Simulation summary

formula & space group & case & method & remark & result \\
\hline
Ga4Sb3As & No. 215 & substitutional hafnium on the gallium site & a hydrogen-like model (on r²SCAN+rVV10's band mass) & a hydrogen-like estimate & defect's deepest level by HSE06, from the nearer band edge 0.01 eV; Hf's donor level below the conduction-band bottom, by HSE06 0.01 eV \\
Lu2SeS2 & Fddd & Cl on S's site & a hydrogen-like model (on r²SCAN+rVV10's band mass) & a hydrogen-like estimate & defect's deepest level by HSE06, from the nearer band edge 0.03 eV; Cl's donor level below the conduction-band bottom, by HSE06 0.03 eV \\
MgZnSi2P4 & No. 82 & substitutional aluminum on the magnesium site & a hydrogen-like model (on r²SCAN's band mass) & a hydrogen-like estimate & defect's deepest level by HSE06, from the nearer band edge 0.04 eV; Al's donor level below the conduction-band bottom, by HSE06 0.04 eV \\
LiInO2 & Pnma & interstitial H & a hydrogen-like model (on r²SCAN+rVV10's band mass) & a hydrogen-like estimate & defect's deepest level by HSE06, from the nearer band edge 0.03 eV; interstitial hydrogen's donor level below the conduction-band bottom, by HSE06 0.03 eV \\